Calculated properties

* montroydite (HgO) (No. 62): r2SCAN+D4 net magnetization 0.0 μ_B/atom
* pyrite-type PtP2 (Pa-3): r²SCAN net magnetization 0.0 μ_B/atom
* ordered Cs₀.₂₅Rb₀.₅K₀.₂₅S (No. 25): r2SCAN+rVV10 net magnetization 0.0 μ_B/atom
* intermetallic Ba₃PtCd₅ (No. 5): r²SCAN net magnetization 0.0 μ_B/atom
* BaCu2O4 (Cmmm): r²SCAN net magnetization 0.0 μ_B/atom
* thallium iron sulfide TlFe₃S₃ (No. 147): r2SCAN+rVV10 net magnetization 0.0 μ_B/atom
* strontium oxide SrO₂ (No. 139): PBE net magnetization 0.0 μ_B/atom
* hafnium palladium germanide HfPdGe (No. 186): r²SCAN net magnetization 0.0 μ_B/atom